Calculations on orthorhombic BeGeN2 (Pna21) with AMSET without the carriers' screening of phonons (r²SCAN's bands fitted to HSE06's, with spin-orbit coupling) yield a share of polar phonons in the pure crystal's scattering of holes at 900 K of 97 %, a ratio of the best axis's peak power factor with holes at 900 K by AMSET to the worst axis's at that doping of 1.3, a peak power factor with holes at 900 K by AMSET along the best axis of 15.6 μW/(cm K²), a conductivity with 10¹⁹ holes per cm³ at 900 K by AMSET of 7 S/cm and a mobility with 10¹⁹ holes per cm³ at 900 K by AMSET of 4 cm²/(V s).
With AMSET without the carriers' screening of phonons (r²SCAN's bands fitted to HSE06's, with spin-orbit coupling), we obtain for wurtzite-derived MoN4Zn3 a share of polar phonons in the pure crystal's scattering of holes at 900 K of 98 %, a ratio of the best axis's peak power factor with holes at 900 K by AMSET to the worst axis's at that doping of 1.9, a peak power factor with holes at 900 K by AMSET along the best axis of 5.1 μW/(cm K²), a conductivity with 10¹⁹ holes per cm³ at 900 K by AMSET of 3 S/cm and a mobility with 10¹⁹ holes per cm³ at 900 K by AMSET of 2 cm²/(V s).
Calculations on Cs2MgSnTe4 (I-42m) with AMSET without the carriers' screening of phonons (r²SCAN's bands fitted to HSE06's, with spin-orbit coupling) yield a share of polar phonons in the pure crystal's scattering of holes at 900 K of 96 %, a ratio of the best axis's peak power factor with holes at 900 K by AMSET to the worst axis's at that doping of 1.7, a peak power factor with holes at 900 K by AMSET along the best axis of 4.8 μW/(cm K²), a conductivity with 10¹⁹ holes per cm³ at 900 K by AMSET of 5 S/cm and a mobility with 10¹⁹ holes per cm³ at 900 K by AMSET of 3 cm²/(V s).
Calculations on tetragonal ordered Mg0.5Hg0.5SiP2 (I-4) with AMSET without the carriers' screening of phonons (r²SCAN's bands fitted to HSE06's, with spin-orbit coupling) yield a share of polar phonons in the pure crystal's scattering of holes at 900 K of 87 %, a ratio of the best axis's peak power factor with holes at 900 K by AMSET to the worst axis's at that doping of 1.2, a peak power factor with holes at 900 K by AMSET along the best axis of 30.1 μW/(cm K²), a conductivity with 10¹⁹ holes per cm³ at 900 K by AMSET of 10 S/cm and a mobility with 10¹⁹ holes per cm³ at 900 K by AMSET of 7 cm²/(V s).